Simulation summary

Q: What does AMSET without the carriers' screening of phonons (r2SCAN's bands fitted to HSE06's, with spin-orbit coupling) give for ordered Sn0.5Ge0.5Se0.5S0.5 in P21/m?
A: The POP share of the total electron scattering rate at 900 K (pure crystal) is 88 %, the n-type power factor anisotropy at 900 K (AMSET, best-axis peak over worst-axis value at the same doping) is 2.1, the (S²σ)_max along the best-performing axis (n-type, T = 900 K, AMSET) is 54.0 μW/(cm K²), the electron conductivity σn at 900 K (10¹⁹ electrons/cm³, AMSET) is 50 S/cm and the AMSET-calculated mobility at 900 K for an electron concentration of 10¹⁹ cm⁻³ is 31 cm² V⁻¹ s⁻¹.

Task: estimate the AMSET without the carriers' screening of phonons (r2SCAN's bands fitted to HSE06's, with spin-orbit coupling) result for TlCuO in I4/m.
Answer: POP share of the total electron scattering rate at 900 K (pure crystal) 98 %, n-type power factor anisotropy at 900 K (AMSET, best-axis peak over worst-axis value at the same doping) 2.6, (S²σ)_max along the best-performing axis (n-type, T = 900 K, AMSET) 7.4 μW/(cm K²), electron conductivity σn at 900 K (10¹⁹ electrons/cm³, AMSET) 30 S/cm and AMSET-calculated mobility at 900 K for an electron concentration of 10¹⁹ cm⁻³ 19 cm² V⁻¹ s⁻¹

Task: estimate the AMSET without the carriers' screening of phonons (r2SCAN's bands fitted to HSE06's, with spin-orbit coupling) result for Mg3V2O8 in R-3m.
Answer: POP share of the total electron scattering rate at 900 K (pure crystal) 98 %, n-type power factor anisotropy at 900 K (AMSET, best-axis peak over worst-axis value at the same doping) 1.6, (S²σ)_max along the best-performing axis (n-type, T = 900 K, AMSET) 1.6 μW/(cm K²), electron conductivity σn at 900 K (10¹⁹ electrons/cm³, AMSET) 0.00 S/cm and AMSET-calculated mobility at 900 K for an electron concentration of 10¹⁹ cm⁻³ 0.0 cm² V⁻¹ s⁻¹

Task: estimate the AMSET without the carriers' screening of phonons (r2SCAN's bands fitted to HSE06's, with spin-orbit coupling) result for NaAgSb2 in Pna21 (temperature: 900, bands: hse06, carriers: electrons, doping: 19).
Answer: POP share of the total electron scattering rate at 900 K (pure crystal) 81 %, polar optical phonon scattering rate of electrons in the pure crystal at 900 K 71.4 per ps and AMSET-predicted Seebeck coefficient α at 900 K for 10¹⁹ cm⁻³ electron doping -484 μV/K